Calculated properties

Crystal & Space group & System & Functional & Remark & Result \\
\hline
alpha-plumbous oxide & P4/nmm, tetragonal & -0.8% uniaxial strain along [100] & LDA & - & E$_{strained}$ − E$_{unstrained}$ 0.046 meV per atom; uniaxial stress σ (positive in tension) -0.088 GPa \\
Mg$_{3}$NiO$_{4}$ (magnesium nickel oxide) & Pm$\bar{3}$m, cubic & -1.5% uniaxial strain along [110] & HSE06 & - & highest Gamma-point phonon wavenumber of the calculated cell 597.4 cm^-1; maximum spin magnetic moment on a single atom 1.681 Bohr magnetons; E$_{strained}$ − E$_{unstrained}$ 2.108 meV per atom; uniaxial stress σ (positive in tension) -4.957 GPa \\
Cs$_{2}$Rb$_{2}$BeAsP & R3m, rhombohedral & +2.25% biaxial strain in the (0001) plane, other dimensions held & r²SCAN+D3(BJ)-ATM & - & E$_{strained}$ − E$_{unstrained}$ 4.432 meV per atom; ⟨σ$_{∥}$⟩ (tension positive) 0.765 GPa \\
CrGa$_{2}$Se$_{4}$ (chromium gallium selenide) & P$\bar{3}$m1, trigonal & - & rVV10 & - & wavenumber of the lowest-lying optical phonon at the Brillouin zone centre (negative if imaginary) 26.38 cm^-1 \\
La-Ti-Co-Ir compound LaTi$_{2}$CoIr & Cmcm, orthorhombic & - & r²SCAN & without LO-TO splitting & ω$_{max}$(Γ) 313 cm^-1 \\
V-Pt-Ga compound VPtGa & F$\bar{4}$3m, cubic & on the lattice of TaPtGa & PBEsol+DMFT & - & largest long-lived d-shell local moment in the paramagnetic state 0.197 Bohr magnetons; largest equal-time local magnetic moment of any d shell 2.025 Bohr magnetons \\
YHBrI & P6$_{3}$mc, hexagonal & - & vdW-DF-cx & - & V/N 24 A^3/atom \\
GaSc$_{2}$In$_{2}$N$_{5}$ (gallium scandium indium nitride) & C2/m, monoclinic & - & r²SCAN & - & shear modulus (VRH average) 121.7 GPa; E$_{VRH}$ 303.8 GPa; ν$_{H}$ 0.248; longitudinal wave speed c$_{L}$ in a polycrystal 7.428 km/s; speed of sound (shear waves, polycrystal) 4.300 km/s \\